crystal  system  method  remark  result
gaseous Se(CF3)  name: (trifluoromethyl)selenium  B2GP-PLYP-D3(BJ)//ωB97X-D3(BJ)  not checked against measurements  vertical ionization energy 10.17 eV; adiabatic ionization energy 9.92 eV; vertical electron affinity 2.73 eV; adiabatic electron affinity 2.90 eV; anion vertical detachment energy 3.07 eV
gaseous MgClI  name: chloroiodomagnesium  CCSD(T)//ωB97X-D3(BJ)  -  vertical ionization energy 9.95 eV
gaseous MoOCl(NEt2)  name: chloro(diethylamido)oxomolybdenum  r2SCAN-D4//ωB97X-D3(BJ)  not checked against measurements; a ground state's spin is unsure  vertical ionization energy 7.56 eV; adiabatic ionization energy 7.02 eV; vertical electron affinity 0.86 eV; adiabatic electron affinity 1.15 eV
gaseous Si(nPr)Cl  name: chloro(propyl)silicon  PBE0-D3(BJ)//ωB97X-D3(BJ)  not checked against measurements  vertical ionization energy 8.46 eV; adiabatic ionization energy 7.95 eV; vertical electron affinity 0.77 eV; anion vertical detachment energy 1.19 eV
gaseous Mg(thd)2  name: bis(2,2,6,6-tetramethyl-3,5-heptanedionato)magnesium  B2GP-PLYP-D3(BJ)//ωB97X-D3(BJ)  not checked against measurements  vertical ionization energy 8.25 eV; adiabatic ionization energy 7.74 eV; adiabatic electron affinity 0.08 eV; anion vertical detachment energy 0.35 eV
gaseous AgCl(N2)  name: chloro(dinitrogen)silver  r2SCAN-D4//ωB97X-D3(BJ)  not checked against measurements  vertical ionization energy 9.80 eV; adiabatic ionization energy 9.81 eV; adiabatic electron affinity (the anion is in loosely held pieces) 1.04 eV; anion vertical detachment energy (the anion is in loosely held pieces) 1.84 eV
gaseous MnBr  name: manganese monobromide  B2GP-PLYP-D3(BJ)//ωB97X-D3(BJ)  not checked against measurements  vertical ionization energy 7.85 eV; adiabatic ionization energy 7.74 eV; vertical electron affinity 1.32 eV; adiabatic electron affinity 1.44 eV; anion vertical detachment energy 1.54 eV
gaseous BOCl2  name: dichlorooxoboron  r2SCAN-D4//ωB97X-D3(BJ)  not checked against measurements; not a one-electron transition, so may not be a spectrum's first strong band  vertical ionization energy 11.83 eV
gaseous BeO  name: beryllium monoxide  r2SCAN-D4//ωB97X-D3(BJ)  not checked against measurements  vertical ionization energy 9.97 eV; adiabatic ionization energy 9.74 eV; vertical electron affinity 2.25 eV; adiabatic electron affinity 2.31 eV; anion vertical detachment energy 2.32 eV
gaseous MoH2F2  name: difluorodihydridomolybdenum  CCSD(T)//ωB97X-D3(BJ)  not checked against measurements; a ground state's spin is unsure  vertical ionization energy 9.44 eV; adiabatic ionization energy (the cation is rearranged) 8.95 eV; vertical electron affinity 1.09 eV; adiabatic electron affinity 1.45 eV; anion vertical detachment energy 2.22 eV
gaseous Ta(NH2)4  name: tetraamidotantalum  ωB97M-V//ωB97X-D3(BJ)  not checked against measurements  vertical ionization energy 5.70 eV; adiabatic ionization energy 5.03 eV
gaseous ZrF4(PMe3)  name: tetrafluoro(trimethylphosphine)zirconium  PBE0-D3(BJ)//ωB97X-D3(BJ)  not checked against measurements  vertical ionization energy 9.64 eV; adiabatic ionization energy 8.28 eV
gaseous ZrCl2Br  name: bromodichlorozirconium  PBE0-D3(BJ)//ωB97X-D3(BJ)  -  vertical ionization energy 7.98 eV
gaseous BBr3(PMe3)  name: tribromo(trimethylphosphine)boron  PBE0-D3(BJ)//ωB97X-D3(BJ)  not checked against measurements  vertical ionization energy 8.92 eV; adiabatic ionization energy 8.65 eV; adiabatic electron affinity (the anion is in loosely held pieces) 0.50 eV; anion vertical detachment energy (the anion is in loosely held pieces) 3.19 eV
gaseous Sb(vinyl)2  name: divinylantimony  B2GP-PLYP-D3(BJ)//ωB97X-D3(BJ)  not checked against measurements  vertical ionization energy 7.08 eV; adiabatic ionization energy 7.08 eV; vertical electron affinity 1.18 eV; adiabatic electron affinity 1.31 eV; anion vertical detachment energy 1.30 eV
gaseous TiHF2  name: difluorohydridotitanium  ωB97M-V//ωB97X-D3(BJ)  not checked against measurements  vertical ionization energy 9.46 eV; adiabatic ionization energy 9.05 eV; vertical electron affinity 0.85 eV; adiabatic electron affinity 1.14 eV; anion vertical detachment energy 1.41 eV
gaseous SnH3(vinyl)  name: trihydrido(vinyl)tin  CCSD(T)//ωB97X-D3(BJ)  not checked against measurements  vertical ionization energy 10.31 eV; adiabatic ionization energy (the cation is rearranged) 7.84 eV
gaseous Pd(allyl)(OH)  name: (allyl)(hydroxo)palladium  CCSD(T)//ωB97X-D3(BJ)  not checked against measurements  vertical ionization energy 8.69 eV; adiabatic ionization energy 8.47 eV; vertical electron affinity 0.42 eV; adiabatic electron affinity 0.90 eV; anion vertical detachment energy 1.21 eV
gaseous InH3(PMe3)  name: trihydrido(trimethylphosphine)indium  r2SCAN-D4//ωB97X-D3(BJ)  not checked against measurements  vertical ionization energy 8.80 eV; adiabatic ionization energy (the cation is in loosely held pieces) 6.76 eV
gaseous La(OH)2  name: dihydroxolanthanum  PBE0-D3(BJ)//ωB97X-D3(BJ)  not checked against measurements  vertical ionization energy 5.14 eV; adiabatic ionization energy 4.97 eV; vertical electron affinity 0.54 eV; adiabatic electron affinity 0.51 eV; anion vertical detachment energy 0.58 eV
gaseous Sr(O2CH)2  name: bis(formato)strontium  CCSD(T)//ωB97X-D3(BJ)  not checked against measurements  vertical ionization energy 10.65 eV; adiabatic ionization energy (the cation is rearranged) 9.69 eV; adiabatic electron affinity 0.46 eV; anion vertical detachment energy 0.75 eV
gaseous As(SH)2  name: bis(sulfanyl)arsenic  CCSD(T)//ωB97X-D3(BJ)  not checked against measurements  vertical ionization energy 7.51 eV; adiabatic ionization energy 7.42 eV; vertical electron affinity 1.04 eV; adiabatic electron affinity 1.78 eV; anion vertical detachment energy 2.06 eV
gaseous FeCl3  name: iron trichloride  B2GP-PLYP-D3(BJ)//ωB97X-D3(BJ)  not checked against measurements  vertical ionization energy 11.31 eV; vertical electron affinity 3.97 eV; adiabatic electron affinity 4.24 eV; anion vertical detachment energy 4.52 eV
gaseous CClI3  name: chlorotriiodomethane  B2GP-PLYP-D3(BJ)//ωB97X-D3(BJ)  -  vertical ionization energy 8.95 eV
gaseous SiCl(OMe)  name: chloro(methoxo)silicon  B2GP-PLYP-D3(BJ)//ωB97X-D3(BJ)  not checked against measurements  vertical ionization energy 9.66 eV; adiabatic ionization energy 9.01 eV; adiabatic electron affinity 0.39 eV; anion vertical detachment energy 0.85 eV
gaseous WO2Cl2  name: dichlorodioxotungsten  B2GP-PLYP-D3(BJ)//ωB97X-D3(BJ)  not checked against measurements; spin-contaminated  vertical ionization energy 12.15 eV
gaseous Mo(OAc)3  name: tris(acetato)molybdenum  ωB97M-V//ωB97X-D3(BJ)  not checked against measurements  vertical ionization energy 8.12 eV; adiabatic ionization energy 7.25 eV; adiabatic electron affinity 0.68 eV; anion vertical detachment energy 2.91 eV
gaseous PEt  name: ethylphosphorus  CCSD(T)//ωB97X-D3(BJ)  not checked against measurements  vertical ionization energy 8.92 eV; adiabatic ionization energy 8.20 eV; vertical electron affinity 0.66 eV; adiabatic electron affinity 0.74 eV; anion vertical detachment energy 0.73 eV
gaseous GaMe2(NC4H8)  name: dimethyl(pyrrolidino)gallium  ωB97M-V//ωB97X-D3(BJ)  -  vertical ionization energy 7.79 eV
gaseous Pt(PF3)3  name: tris(trifluorophosphine)platinum  ωB97M-V//ωB97X-D3(BJ)  not checked against measurements  vertical ionization energy 9.65 eV; adiabatic ionization energy 8.40 eV; vertical electron affinity 1.22 eV; adiabatic electron affinity 1.64 eV; anion vertical detachment energy 2.00 eV
gaseous Ti(OH)4  name: tetrahydroxotitanium  r2SCAN-D4//ωB97X-D3(BJ)  not checked against measurements  vertical ionization energy 10.61 eV; adiabatic ionization energy 10.19 eV; adiabatic electron affinity 0.03 eV; anion vertical detachment energy 0.78 eV
gaseous BOF  name: fluorooxoboron  ωB97M-V//ωB97X-D3(BJ)  not checked against measurements  vertical ionization energy 13.38 eV; adiabatic ionization energy 12.91 eV